First-principles data

TlBaMoF6 (P-31c); r2SCAN+U; electric field gradient V$_{zz}$ at Tl 10.8 ×10²¹ V/m²; asymmetry parameter of the electric field gradient at Tl 0.00; electric field gradient V$_{zz}$ at Ba 13.4 ×10²¹ V/m²; asymmetry parameter of the electric field gradient at Ba 0.00; absolute value of the nuclear quadrupole coupling constant of barium 76.7 MHz; highest-frequency Ba NQR line 38.3 MHz
HfF4 (I41/amd); DFT-r2SCAN; electric field gradient V$_{zz}$ at Hf 16.0 ×10²¹ V/m²; asymmetry parameter of the electric field gradient at Hf 0.00; absolute value of the nuclear quadrupole coupling constant of hafnium 1304 MHz; highest-frequency Hf NQR line 279 MHz; electric field gradient V$_{zz}$ at F 6.95 ×10²¹ V/m²; asymmetry parameter of the electric field gradient at F 0.12